First-principles data

| Compound | Space group | System | Theory | Result |
|---|---|---|---|---|
| monoclinic HfO2 | P21/c, no. 14 | Nb-for-Hf substitution complexed with an Al-for-Hf substitution (Nb_Hf–Al_Hf), charge -1, spin 1/2, about C1 symmetry, nucleus: O with 2 Hf at 2.04 to 2.11 Å and 1 Nb at 2.06 Å, 2.06 Å from the atom with the most spin | HSE06 | isotropic ¹⁷O HFCC 0.91 MHz; electron–nuclear dipolar coupling constant T for ¹⁷O (A∥ = A_iso + 2T) -3.05 MHz; e²qQ/h for ¹⁷O -1.47 MHz; ηQ 0.76; net spin within the atom's Voronoi cell 0.027 electrons; PAW-sphere p spin population of the atom 0.003 electrons |
| α-Al2O3 | R-3c, no. 167 | La-for-Al substitution complexed with a Ge-for-Al substitution (La_Al–Ge_Al), charge +2, spin 1/2, about C1 symmetry, nucleus: O with 4 Al at 1.88 to 2.24 Å and 1 O at 2.09 Å, with the most spin | DD-PBE0 on HSE06 geometries | isotropic ¹⁷O HFCC -65.3 MHz; electron–nuclear dipolar coupling constant T for ¹⁷O (A∥ = A_iso + 2T) -93.2 MHz; e²qQ/h for ¹⁷O -9.45 MHz; net spin within the atom's Voronoi cell 0.566 electrons |